Crystal  Symmetry  Method  Volume [Å³ per atom]
CoAg  P-6m2, no. 187  EAM (force field)  14.3
ordered Sc<sub>0.5</sub>Ga<sub>0.5</sub>N  R-3m, no. 166  DFT-PBE  10.7
ordered Zr<sub>0.5</sub>Ti<sub>0.5</sub>O<sub>2</sub>  P2<sub>1</sub>2<sub>1</sub>2, no. 18  PET-OMat-S (machine-learned potential)  11.6
SrHfTe<sub>6</sub>  Amm2, no. 38  PBE+D3(BJ)  29.1
Al3GaSbAs3  R3m  DFT-PBEsol  24.4
Al2PAs  P3m1  DFT (r2SCAN)  21.6
YLaSiGeO<sub>7</sub>  P1, no. 1  DFT-PBEsol  14.1
Sn<sub>4</sub>Si<sub>3</sub>Ge<sub>5</sub>  Cm, no. 8  PET-MAD-S 1.6 (machine-learned potential)  26.0